ZnTe (F-43m) with I on 1.56% of the Te sites (2.8×10²⁰ cm⁻³), periodic array of neutral dopants, at the undoped r2SCAN+rVV10 lattice, no spin-orbit coupling | TASK on r2SCAN geometries (remark: not checked against measurements) | Fermi level above the conduction band edge (undoped host with as many electrons in rigid bands): 0.389 eV | density of states at the Fermi level (undoped host with as many electrons in rigid bands): 2.8e+21 per eV per cm³
molybdenum vacancy near the interface of amorphous HfO₂ on monolayer MoS₂, 3.0 Å into the monolayer MoS2 from interface 1, at a site bonded to 6 S | HISS (remark: one site in one model; one charge is only metastable; the carrier is trapped on other atoms nearby; not converged with the cell's size; the same calculation in HSE06 missed its lab check) | transition level above valence band of monolayer MoS2 (-2/-3): 2.19 eV
amorphous Ga-Zn oxide (Ga:Zn = 1:5), Zn atom (bonded to 3 O and 1 H; to 4 O without the defect; 1.62 Å from the defect) at interstitial H (charge -1; as H on metal; nearest metals Zn at 1.6 Å, Zn at 1.6 Å, Zn at 2.8 Å, Zn at 2.9 Å and Zn at 3.2 Å) | r²SCAN (remark: not checked against measurements; a learned potential made the glass; usually not the lowest form at this charge; includes a lasting rearrangement of the glass; without the cell's charged background, about 0.2 eV higher per unit of positive charge; with the core hole its sign may differ) | initial-state Zn 1s binding-energy shift (relative to its element's mean in the defect-free film): 0.28 eV | initial-state Zn 1s binding-energy shift (relative to the same atom without the defect): 0.45 eV
fourth transition state in the aqueous cleavage of the Si-O bond of SiF3-OAl(OH)2(H2O) (a cluster model of a silicate of Al) by H3PO4, 3 further explicit waters, etchant at 1 mol/L, associative path; at this point: H transfer | ωB97M-V/SMD//B3LYP-D4 | Si-O Wiberg bond order (bond to the leaving group): 0.40 | intrinsic atomic orbital charge on the central Si: 1.96 e | intrinsic atomic orbital charge on the leaving O: -0.86 e